Calculated properties

| Crystal | Space group | System | Method | Remark | Lowest antisite pair formation energy [eV] |
|---|---|---|---|---|---|
| CsZn4As3 | P4/mmm | elements: metals | r²SCAN+rVV10 | - | 2.52 |
| W2Te3Se | Cmce | elements: metals | r²SCAN+rVV10 | - | 6.42 |
| CoNi₂ | P3̄m1 | elements: metals | r²SCAN | - | -0.01 |
| Li₆Zn₃N₄ | P3m1 | elements: metals | r²SCAN | - | 0.08 |
| alpha-MoTe₂ | - | elements: metals | r²SCAN+rVV10 | - | 6.06 |
| Fe₇Al₃B₈ | P6/mmm | elements: metals | r²SCAN | - | 0.77 |
| RhAsSe | P2₁3 | elements: metals | r²SCAN | - | 4.65 |
| AgCdVO₄ | Pnma | elements: metals | r²SCAN | - | 0.62 |
| GdBeGe | P6₃/mmc | elements: metals | r²SCAN | - | 1.40 |
| tetragonal Mo₅Si₃ | I4/mcm | - | r²SCAN | - | 2.45 |
| SrOsSi | P4/nmm | elements: metals | r²SCAN+rVV10 | - | 3.12 |
| LaGa₃Te₆ | C2/c | elements: metals | r²SCAN+rVV10 | another defect is cheaper | 2.55 |
| Ag3VS4 | P-43n | - | r²SCAN+rVV10 | - | 2.56 |
| RbNbSe₂ | Pnma | - | r²SCAN+rVV10 | - | 4.18 |
| ScAsS | P4/nmm | - | r²SCAN | - | 3.81 |
| CoSi₄ | I4₁/amd | elements: metals | r²SCAN | - | 2.45 |